Calculated properties

HSE06 ΔSCF on r2SCAN geometries gives an O atom (neighbours Ga at 1.82 Å (which has 4 O), Ga at 1.86 Å (4 O), In at 2.23 Å (6 O); 2.54 Å from the defect) at an O vacancy holding one H (charge +1; as H on metal; the missing O was bonded to 1 In, 1 Ga and 2 Zn; nearest metals Ga at 2.0 Å, Zn at 2.2 Å, Zn at 2.4 Å, In at 3.0 Å and Ga at 3.1 Å) in amorphous InGaZnO4 (remark: not checked against measurements; a learned potential made the glass; without the cell's charged background, about 0.2 eV higher per unit of positive charge) a ΔBE(O 1s) relative to the O mean in the defect-free film of 0.54 eV.
transition-state theory on ωB97M-V//r2SCAN+rVV10 gives dichlorodimethylsilane adsorbed on SiOCH, modeled as methylated amorphous SiO2 with 2.8 Si-CH3 and 1.4 OH per nm² (simulation cell cross-section 1.45 nm²) (remark: not checked against measurements; one patch of a glass that a learned potential made; the slab may have a lower form) an activation energy for molecular desorption from the Arrhenius equation at 250 °C of 0.53 eV, a log10(k_des/s⁻¹) for molecular desorption at 150 °C of 10.1, a log10(k_des/s⁻¹) for molecular desorption at 250 °C of 11.3, a log10(k_des/s⁻¹) for molecular desorption at 350 °C of 12.1 and a log10(k_des/s⁻¹) for molecular desorption at 450 °C of 12.6.